Computed values

B3 HfN by DFT (PBE) -> density 10.71 g/cm³, mean distance to the nearest neighbour 2.132 Å, lattice constant a 4.925 Å, shortest distance from Hf to another atom 2.132 Å [measured: HfN (cubic, Fm-3m): density = 13.8 g/cm³ (298 K)]
Sc2YAlO6 (R3) by DFT (PBE) -> density 4.258 g/cm³, mean distance to the nearest neighbour 2.016 Å, lattice constant a 5.342 Å, lattice constant c 14.29 Å, mean distance from the Y site to its 3 nearest neighbours 2.178 Å
FePtB2 (Amm2) by DFT (PBE) -> density 11.94 g/cm³, mean distance to the nearest neighbour 2.027 Å, lattice constant a 3.174 Å, lattice constant b 3.156 Å, lattice constant c 7.570 Å, mean distance from the Pt site to its 7 nearest neighbours 2.287 Å
V3FeSi4 (R3) by DFT (PBEsol) -> density 5.385 g/cm³, mean distance to the nearest neighbour 2.348 Å, lattice constant a 6.561 Å, lattice constant c 7.966 Å, mean distance from the V site to its 13 nearest neighbours 2.647 Å
Li2Nb3S6Te (Amm2) by DFT (PBEsol) -> density 4.431 g/cm³, mean distance to the nearest neighbour 2.471 Å, lattice constant a 8.140 Å, lattice constant b 9.873 Å, lattice constant c 5.713 Å, mean distance from the Li site to its 2 nearest neighbours 2.501 Å
Ba2H3NS6 (P-62m) by DFT (PBE) -> density 3.021 g/cm³, mean distance to the nearest neighbour 1.785 Å, lattice constant a 8.290 Å, lattice constant c 4.470 Å, mean distance from the S site to its first shell of neighbours 1.519 Å
MgSe (P6_3mc) by DFT (PBE) -> density 3.183 g/cm³, mean distance to the nearest neighbour 2.595 Å, lattice constant a 4.243 Å, lattice constant c 34.56 Å, mean distance from the Mg site to its 4 nearest neighbours 2.596 Å [measured: MgSe (rock salt, Fm-3m): density = 4.21 g/cm³]
SiGeAs2O (P21) by DFT (r2SCAN) -> density 4.219 g/cm³, mean distance to the nearest neighbour 1.971 Å, lattice constant a 6.118 Å, lattice constant b 6.159 Å, lattice constant c 6.263 Å, β of the conventional cell 117.2 °